DFT results

When CuSbTe3 (P21/m) is calculated with r²SCAN+rVV10, the exfoliation energy is 34.5 meV/Å², the exfoliation energy is 162 meV/atom, the exfoliation energy from a better stacking is 37.8 meV/Å², the layer states at Fermi level is 0.17 per eV per atom and the layer band overlap is 0.24 eV.

We ran r²SCAN+rVV10 on a neutral Te monovacancy in coloradoite (HgTe) (tellurium-rich environment) (remark: ends as Hg on Te's site beside a vacancy of Hg) and found that its unrelaxed formation energy is 2.88 eV.

When a neutral Ru vacancy in Zr3CoRu2 (P4/mmm) (Ru-rich) is calculated with r²SCAN, the formation energy is 2.2 eV.

We ran r²SCAN with HSE06 band edges on Cu on the La site in CuLaSe2 (P21/c) and found that its transition level above valence band (-1/-2) is 0.78 eV and its transition level below conduction band (-1/-2) is 0.94 eV.

We ran r²SCAN on a neutral O monovacancy in Ti2ZrO (Cmmm) (oxygen-rich environment) and found that its formation energy is 6.4 eV.

When Os2RbO6 β-pyrochlore (1 1 1) (top layer a half layer of Os, then Rb) is calculated with r²SCAN, the outer atoms move out from slab middle (Os) is -0.50 Å.

When CuTiP2O8 (1 0 -1) (P21/m) (top layer 2 O, then O) is calculated with r²SCAN, the surface energy is 0.5 J/m2.

When Ni4La3Si4 (1 0 0) (Immm) (top layer Ni4La3Si4, then Ni4La3Si4) is calculated with r²SCAN, the tensile surface stress averaged over directions is 1.2 N/m.